When a neutral Y vacancy (VY) (site 3 of 3) in LaY3O6 [R3] (70-atom cell, from the pure elements) is calculated with DFT-r2SCAN, the defect formation enthalpy ΔH_f is 13.89 eV. When a neutral As vacancy (VAs) in ordered RhNiAs0.5P0.5 [P4mm] (24-atom cell, from the pure elements) is calculated with OFR2 (remark: doubtful: it includes the strain energy of another functional's geometry), the defect formation enthalpy ΔH_f is 3.36 eV. We ran DFT-HSE06 on a neutral Ga vacancy (5-fold site) in Ca2CuGa3Al4 [P-4m2] (30-atom cell, from the pure elements) (remark: doubtful: it includes the strain energy of another functional's geometry) and found that its defect formation enthalpy ΔH_f is 1.59 eV. When a neutral Y vacancy (VY) in D03 Mg3Y (32-atom cell, Y-rich) is calculated with DFT-PBEsol, the defect formation enthalpy ΔH_f is 0.56 eV. We ran AM05 on a neutral K vacancy (VK) in KC2N2I [C2/m] (24-atom cell, from the pure elements) (remark: doubtful: it includes the strain energy of another functional's geometry) and found that its defect formation enthalpy ΔH_f is 4.98 eV. When a neutral Hf-on-Pt antisite in HfPtGe [Pnma] (24-atom cell, from the pure elements) is calculated with DFT-HSE06 (remark: doubtful: it includes the strain energy of another functional's geometry), the defect formation enthalpy ΔH_f is 2.24 eV. When a neutral Y vacancy (next to 3 S and 3 Te) in Y3Te2S2 [P-1] (35-atom cell, from the pure elements) is calculated with DFT (LDA) (remark: doubtful: it includes the strain energy of another functional's geometry), the defect formation enthalpy ΔH_f is 3.68 eV. When the neutral N interstitial (N_i) in La2PtAl3 [R-3m] (24-atom cell, from the pure elements) is calculated with DFT-r2SCAN, the defect formation enthalpy ΔH_f is -0.89 eV. When a neutral Se vacancy (Vac_Se) in a sheet of HfVS2Se2 (36-atom cell, from the pure elements) is calculated with DFT-HSE06 (remark: doubtful: it includes the strain energy of another functional's geometry), the defect formation enthalpy ΔH_f is 0.02 eV. We ran DFT (LDA) on a neutral N vacancy (VN) (site 6 of 7) in Ga3Al5N7As [Cm] (32-atom cell, from the pure elements) (remark: doubtful: it includes the strain energy of another functional's geometry) and found that its defect formation enthalpy ΔH_f is 4.71 eV. We ran DFT-PBEsol on a neutral Ge interstitial in Y8Ge3TeSe4 [R-3m] (32-atom cell, from the pure elements) and found that its defect formation enthalpy ΔH_f is 2.65 eV. When a neutral B vacancy (next to 4 N) in B3N2As [I-4m2] (30-atom cell, from the pure elements) is calculated with DFT-HSE06 (remark: doubtful: it includes the strain energy of another functional's geometry), the defect formation enthalpy ΔH_f is 0.41 eV. We ran SevenNet-0 (machine-learned potential) on a neutral P vacancy (site 1 of 4) in In2GaP3 [R3] (24-atom cell, from the pure elements) and found that its defect formation enthalpy ΔH_f is 1.33 eV. We ran DFT-PBEsol on a neutral Gd vacancy (VGd) in GdMnSi [P4/nmm] (24-atom cell, from the pure elements) and found that its defect formation enthalpy ΔH_f is 3.47 eV. We ran r²SCAN+rVV10 on a neutral Te-on-Bi antisite (site 1 of 3) in Ge2Bi3SbTe8 [P1] (28-atom cell, from the pure elements) and found that its defect formation enthalpy ΔH_f is 1.38 eV. When a neutral Cu-on-Ag antisite (CuAg) in W2Ag2CuAl3 [P4mm] (32-atom cell, from the pure elements) is calculated with DFT-HSE06 (remark: doubtful: it includes the strain energy of another functional's geometry), the defect formation enthalpy ΔH_f is -0.46 eV.